DFT results

Sn₆CuPd₅ in P3̄m1 / WC / D(E) averaged from about 0.4 eV below to about 0.4 eV above E_F: 0.399 states/eV per atom
SnTaBa₂O₆ in P4/mmm, (001) biaxial strain, ε = +4.5% / DFT-PBEsol (remark: doubtful) / D(E) averaged from about 0.4 eV below to about 0.4 eV above E_F: 0.178 states/eV per atom / elastic strain energy: 52.93 meV per atom
WZr₂SnTe₈ in P3m1 / optB88-vdW / D(E) averaged from about 0.4 eV below to about 0.4 eV above E_F: 0.555 states/eV per atom
ordered Ge₁.₅Si₁.₅C in Pmm2, +3.6% (001) biaxial strain, out-of-plane dimension fixed / DFT-PBEsol / D(E) averaged from about 0.4 eV below to about 0.4 eV above E_F: 0.146 states/eV per atom / average of the two in-plane principal stresses (tension taken as positive): 8.233 GPa
GaAl₂Cr₆MgAs₃ in P6̄m2, (0001) biaxial strain, ε = -1% / DFT (LDA) / D(E) averaged from about 0.4 eV below to about 0.4 eV above E_F: 0.716 states/eV per atom
Co₃Rh in P6̄m2, under an applied pressure of 20 GPa / DFT-PBEsol / D(E) averaged from about 0.4 eV below to about 0.4 eV above E_F: 1.112 states/eV per atom / largest on-site spin moment: 1.534 μB
Ni₂FeMn in Cmmm, (100) biaxial strain, ε = +1.2% / DFT-PBEsol / D(E) averaged from about 0.4 eV below to about 0.4 eV above E_F: 1.045 states/eV per atom / largest on-site spin moment: 2.860 μB / elastic strain energy: 4.024 meV per atom / average of the two in-plane principal stresses (tension taken as positive): 4.871 GPa
W₃VGe₂Si₆ in Cm, (100) biaxial strain, ε = -2% / DFT-PBE / D(E) averaged from about 0.4 eV below to about 0.4 eV above E_F: 0.256 states/eV per atom
Cu₅W in R3̄c / WC / D(E) averaged from about 0.4 eV below to about 0.4 eV above E_F: 0.694 states/eV per atom
SbNb2AsO10 in Pm, on the lattice of SbNb2VO10 / DFT-PBE (remark: doubtful) / D(E) averaged from about 0.4 eV below to about 0.4 eV above E_F: 0.112 states/eV per atom
RuCuBaAs₂ in I4̄m2 / DFT-PBEsol / D(E) averaged from about 0.4 eV below to about 0.4 eV above E_F: 0.755 states/eV per atom
ordered Hf₀.₅Ti₀.₅TaNbC₃ in P3m1, ε_[0001] = +1.2%, uniaxial / r2SCAN+SOC / D(E) averaged from about 0.4 eV below to about 0.4 eV above E_F: 0.290 states/eV per atom
Mo₂Si₅C₇ in R3m, under an applied pressure of 8 GPa / DFT-PBE / D(E) averaged from about 0.4 eV below to about 0.4 eV above E_F: 0.265 states/eV per atom
Li₅In₃O₄ in P2 / vdW-DF-cx / D(E) averaged from about 0.4 eV below to about 0.4 eV above E_F: 0.129 states/eV per atom
ordered Si₃.₅Ge₁.₅C₂ in Cm, ε_[001] = +1.5%, uniaxial / DFT-PBE / D(E) averaged from about 0.4 eV below to about 0.4 eV above E_F: 0.134 states/eV per atom / elastic strain energy: 1.296 meV per atom / stress along the uniaxial loading direction (positive for tension): 2.237 GPa
MnTaB₄ in P6₃mc, magnetic ordering: ferromagnetic / DFT-r2SCAN / D(E) averaged from about 0.4 eV below to about 0.4 eV above E_F: 0.269 states/eV per atom / spin polarisation of the electronic states near the Fermi level: 38.43 % / largest on-site spin moment: 2.340 μB
W₃NbS₈ in Imm2 / r2SCAN+rVV10 / D(E) averaged from about 0.4 eV below to about 0.4 eV above E_F: 0.217 states/eV per atom
AlTa₈ZrC₆ in P6̄m2, +1.6% (0001) biaxial strain, out-of-plane dimension fixed / DFT-PBEsol / D(E) averaged from about 0.4 eV below to about 0.4 eV above E_F: 0.411 states/eV per atom / elastic strain energy: 12.27 meV per atom / average of the two in-plane principal stresses (tension taken as positive): 9.184 GPa
VSe₂ in P3̄m1, (0001) biaxial strain, ε = +2.25% / WC / D(E) averaged from about 0.4 eV below to about 0.4 eV above E_F: 0.677 states/eV per atom / largest on-site spin moment: 0.577 μB
Ni₂Fe in Cmcm / DFT-PBEsol / D(E) averaged from about 0.4 eV below to about 0.4 eV above E_F: 0.920 states/eV per atom / spin polarisation of the electronic states near the Fermi level: -52.33 % / largest on-site spin moment: 2.637 μB / energy relative to the I4/mmm ordering: -13.21 meV per atom
Mo₆C₅ in C2/m, ε_[100] = +2%, uniaxial / vdW-DF-cx / D(E) averaged from about 0.4 eV below to about 0.4 eV above E_F: 0.588 states/eV per atom
Co₄RuSi₁₀ in Immm, (001) biaxial strain, ε = -0.75% / DFT-PBE / D(E) averaged from about 0.4 eV below to about 0.4 eV above E_F: 0.418 states/eV per atom / elastic strain energy: 1.203 meV per atom / average of the two in-plane principal stresses (tension taken as positive): -1.983 GPa
ordered Ta₀.₂₅Nb₀.₇₅WMo in Cm / PBE+rVV10L (remark: doubtful: the k-mesh, or the interpolation on it, may be too coarse) / D(E) averaged from about 0.4 eV below to about 0.4 eV above E_F: 0.564 states/eV per atom
Nb₄TaZrN₆ in P3m1, (0001) biaxial strain, ε = +0.75% / DFT-PBEsol / D(E) averaged from about 0.4 eV below to about 0.4 eV above E_F: 0.256 states/eV per atom / elastic strain energy: 2.513 meV per atom / average of the two in-plane principal stresses (tension taken as positive): 5.304 GPa